Calculated properties

With rev-vdW-DF2, we obtain for AlMe2(OiPr) adsorbed on bare Ru(0001) (coverage 0.99 per nm², reacted: split into AlC4H10O (on Ru) and CH3 (on Ru), 1 Al-C bond opened) (remark: the same calculation in r2SCAN+rVV10 missed its lab check; counts from the monomer, though the vapour can be largely dimers; other products may be lower) an adsorption energy of the reacted state relative to the gas-phase molecule (negative if exothermic) of -2.75 eV.

Calculations on the electron-attachment-induced cleavage of vapor-phase FeF(CO)₄ into neutral Fe(CO)₄ and the atomic fluorine anion with r2SCAN-D4//ωB97X-D3(BJ) (remark: not checked against measurements; a ground state's spin is unsure) yield a 0 K thermochemical limit for the reaction of 0.47 eV.

With r2SCAN with HSE06 band edges, we obtain for B on Ta's site in Ta3N5 [Cmcm] (on the 8f site with 6 N neighbours at a mean 2.09 Å) (remark: a charge may not be stable; a further charge may be stable) a highest stable charge state of 4 e and a lower limit of the stable charge states of -2 e.

Calculations on the reaction H2* → 2 H* on Al/Ni-terminated NiAl(110) precovered with 7.5 Cl per nm² (0.94 nm² cell) with rev-vdW-DF2 (remark: this method missed its lab check on clean surfaces' barriers; it binds differently on the clean surface) yield a difference in gas-referenced transition-state energy between the covered and clean surfaces (covered − clean) of -0.28 eV.

With r2SCAN + T-matrix and Boltzmann transport, we obtain for a carbon atom occupying an aluminum lattice site in AlAs (charge +1, no free-carrier scattering, 1e20 defects/cm³) (remark: this method missed its lab check on dopants that give free carriers; the defect's scattering is probably a little low) a lattice thermal conductivity κ_L at 200 K of 71.9 W/m·K, a lattice thermal conductivity κ_L at 400 K of 38.6 W/m·K and a lattice thermal conductivity κ_L at 600 K of 26.8 W/m·K.

With rev-vdW-DF2, we obtain for Sn(NMe2)4 adsorbed on bare Rh(111) (coverage 1.01 per nm², intact) (remark: partly dissociated, with a bond stretched by over 18%; at best metastable, as a reacted form is lower in r2SCAN+rVV10) a shortest adsorbate–surface Sn–Rh distance of 2.74 Å.

With r2SCAN, we obtain for a defect pair of an interstitial fluorine atom and an interstitial hydrogen atom in monoclinic ZrO₂ [#14] (charge 0, C1 symmetry, atom: the defect's F, with 3 Zr and 6 O as neighbours) (remark: the structure may be metastable in r2SCAN) an ω_E (stiffest axis, all other atoms clamped) of 465 1/cm, a ν̃_E (intermediate-stiffness axis, all other atoms fixed) of 376 1/cm and an Einstein wavenumber along the softest principal axis (all other atoms fixed) of 225 1/cm.

Calculations on polar orthorhombic (Pca21) Hf₀.₅Zr₀.₅O₂ with Ti on 6.25% of the cation sites ((111) film at +3% biaxial strain, one quasi-random Hf15Zr15Ti2O64 cell, uniform polarization reversal with the polar and spacer layers swapping roles) with HSE06 on r2SCAN+rVV10 geometries (remark: not checked against measurements; may be too low, as this method's own top may lie elsewhere; another path to the same state is lower) yield a barrier height for polarization switching of 0.3 meV per formula unit.

With PBEsol + defect scattering theory, we obtain for off-center substitutional F at the W site in WSi₂ [#139] (remark: not checked against measurements; only the initial slope, as a whole at.% may add far less; spin-orbit coupling would change it) a direction-averaged residual resistivity per atomic percent in the dilute limit of 65.8 μΩ cm per at.%.

Calculations on an In atom (neighbours O at 2.03, 2.13, 2.13 and 2.22 Å; nearest metal Ga at 2.93 Å; 2.25 Å from the defect) at an O vacancy (charge +1; the missing O was bonded to 2 In and 1 Ga; nearest metals Ga at 1.9 Å, In at 2.2 Å, In at 2.3 Å, Zn at 2.9 Å and In at 3.7 Å) in In-Ga-Zn oxide (amorphous, 1:2:1 metal atomic ratio) with r2SCAN (remark: a learned potential made the glass; this form is never the stable one in HSE06) yield a s-orbital spin population in the atom's PAW sphere of 0.017 electrons, a l = 1 projected spin population in the atom's PAW augmentation sphere of 0.016 electrons and a d spin density integrated over the atom's PAW sphere of 0.005 electrons.

Calculations on a surface Hf atom (bonded to 6 O, and to N of the adsorbate; 1.8 Å below the adsorbate-free surface's top heavy atom) beside intact adsorbed N2H4 on OH-terminated m-HfO₂(1̄11) (terminal OH: 2.3 nm⁻², bridging OH: 2.3 nm⁻²) (coverage 0.76 per nm²) with r2SCAN on r2SCAN+rVV10 geometries yield a Q_Bader of Hf (ground state) of 2.65 e and a Bader charge on Hf in the core-hole state, including the charge of the hole of 2.78 e.

Calculations on sphalerite-structure GaN:(Zn,Zr) with 8.33 at.% Zn and 8.33 at.% Zr relative to all cations (stress-free, one quasi-random Ga40Zn4Zr4N48 cell) with HSE06 on r2SCAN+rVV10 geometries (remark: this method missed its lab check) yield a calculated VBM–CBM gap (counting any defect levels) of 2.6 eV.

With r2SCAN, we obtain for Si on Ge's site next to interstitial H in diamond-cubic Ge [Fd-3m] (at the measured lattice, charge -1, atom: Si with 1 H at 1.57 Å and 4 Ge at 2.39 to 2.66 Å, part of the defect) a QTAIM atomic charge of Si in the ground state of 0.92 e.

Calculations on the gas-phase reaction Co(EtCp)2 + H2O → Co(EtCp)(OH) + EtCpH with r2SCAN-D4//PBE0-D3(BJ) (remark: not checked against measurements; the saddle lies below the separated products; a ground state's spin is unsure; the products need a change of spin; the barrier from the reactants' complex may be much higher) yield a one-step enthalpic barrier at 298 K, measured from the isolated reactants of 94.0 kJ/mol.

Calculations on the gas-phase reaction Ti(SiH3)4 → Ti(SiH3)3 + SiH3 with PBE0-D3(BJ) (remark: not checked against measurements; a species has a lower, rearranged form) yield a BDE_298 of 158.6 kJ/mol and an entropy change of the reaction at 298 K and 1 bar of 158 J/(mol K).

Calculations on B on Mg's site in MgO [Fm-3m] (neutral, 1 unpaired electron, B relaxed off the site, 1e20 defects/cm³) with r2SCAN + T-matrix and Boltzmann transport (remark: this method missed its lab check; leaves out scattering by the defect's spin or reorientation) yield a relative lowering of the 300 K lattice thermal conductivity of 25 % and a 1/κ_defective − 1/κ_pristine at room temperature of 6.2 m K/kW.